| Compound | Symmetry | System | Theory | Surface energy [J/m2] | experiment |
|---|---|---|---|---|---|
| Bi2MgS4 | C2/m | (31-2) surface, ending in S over Bi | r2SCAN meta-GGA | 0.35 | - |
| Co3Ga2Mn | P-3m1 | (10-10) facet, outermost layer MnCo2Ga, subsurface Co2Ga2 | r2SCAN meta-GGA | 2.18 | - |
| Mo3NaSe3 | P6_3/m | (10-10) facet, outermost layer Se, subsurface Na | r2SCAN meta-GGA | 0.15 | - |
| neptunyl(VI) fluoride | R-3m | (0001) facet, outermost layer O, subsurface NpF2 | r²SCAN+rVV10 | 0.11 | - |
| Al3CoMn2 | P4/mmm | (103) facet, outermost layer MnAl, subsurface CoAl | r2SCAN meta-GGA | 1.82 | - |
| barium bismuthate | Pm-3m | (110) facet, outermost layer a half layer of O, subsurface BaBiO | r2SCAN meta-GGA | 0.51 | - |
| boron carbide (B13C2) | - | (0001) facet, outermost layer 3 B, subsurface C | r2SCAN meta-GGA | 3.39 | - |
| CrMn3S6 | R-3 | (0001) facet, outermost layer a half layer of Cr, subsurface 3 S | r2SCAN meta-GGA | 0.61 | - |
| Na2O3Pd | C2/m | (10-1) facet, outermost layer O, subsurface Na2PdO | r2SCAN meta-GGA | 1.03 | - |
| C2GaTi3 MAX phase | - | (10-10) facet, outermost layer a half layer of TiGa, subsurface TiC | r2SCAN meta-GGA | 2.86 | - |
| C10H12Co2N2O10 | P21/c | (010) surface, ending in half a plane of H over half a plane of CN, half a plane of CH, half a plane of CH, H, half a plane of CN, H, C, O, O, half a plane of H and C | r²SCAN+rVV10 | 0.21 | - |
| Nd3O7Re | Cmcm | (001) facet, outermost layer a half layer of NdRe, subsurface 2 O | r2SCAN meta-GGA | 1.28 | - |
| magnesium boron nitride | P4/mmm | (211) facet, outermost layer a half layer of Mg, subsurface Mg and N | r2SCAN meta-GGA | 1.15 | - |
| BaIr2Si2 | P2_1/c | (100) facet, outermost layer Si, subsurface Ir | r2SCAN meta-GGA | 1.35 | - |
| ReAl6 | Cmcm | (110) surface, ending in Al over 2 Al | r2SCAN meta-GGA | 1.48 | - |
| rock-salt HfC | Fm-3m | (111) surface, ending in half a plane of Hf over C | r2SCAN meta-GGA | 4.38 | HfC (phase not stated): mean surface energy = 1.825 J/m² (1773 K, multiphase equilibrium) |
| stannous tungstate | P2_13 | (110) facet, outermost layer SnO, subsurface O | r2SCAN meta-GGA | 0.26 | - |
| CH3O3PPb | R-3 | (11-20) surface, ending in H over half a plane of H and C | r²SCAN+rVV10 | 0.17 | - |
| Ca2CuFeO3Se | P4/nmm | (001) facet, outermost layer a half layer of Cu, subsurface Se | r2SCAN meta-GGA | 0.91 | - |
| Ni3Mo2O8(SeO3) | P-1 | (001) surface, ending in O over 2 O | r²SCAN+U | 0.55 | - |
| Bi2Si3O9 | P63/m | (10-11) surface, ending in SiO over O | r2SCAN meta-GGA | 0.73 | - |
| MgO6Sr2Te | C2/m | (20-1) facet, outermost layer a half layer of Mg, subsurface SrO2 | r2SCAN meta-GGA | 1.40 | - |
| CuEuFTe | P4/nmm | (100) facet, outermost layer CuEuFTe, subsurface CuEuFTe | r2SCAN meta-GGA | 0.56 | - |
| B4CrPr | Pbam | (110) facet, outermost layer PrB, subsurface B | r2SCAN meta-GGA | 2.38 | - |
| Al5Co6Fe | Cmmm | (001) facet, outermost layer a half layer of Al, subsurface 3 Co | r2SCAN meta-GGA | 2.90 | - |
| Al7FO16Sr6 | I-42d | (110) facet, outermost layer O (out of AlO), subsurface a half layer of Al2O4, Al, O, SrO2, Al (out of AlO) and Sr | r2SCAN meta-GGA | 1.29 | - |
| Mn5SiB2 | I4/mcm | (001) surface, ending in half a plane of Si over 2 Mn | r2SCAN meta-GGA | 2.12 | - |
| lead magnesium tungstate | Fm-3m | (110) facet, outermost layer 2 O, subsurface Pb2MgWO2 | r2SCAN meta-GGA | 0.78 | - |
| ScInTe3 | Cmc21 | (010) surface, ending in Te over Te and In | r²SCAN+rVV10 | 0.14 | - |
| potassium pentafluoroaluminate | P4/mmm | (100) facet, outermost layer a half layer of K, subsurface 2 F | r2SCAN meta-GGA | 0.30 | - |
| magnesium pyrosulfate | P-1 | (010) facet, outermost layer a half layer of Mg, subsurface O | r2SCAN meta-GGA | 0.50 | - |
| Ca3MnN3 | Cmcm | (111) surface, ending in Ca over Ca and N | r2SCAN meta-GGA | 1.20 | - |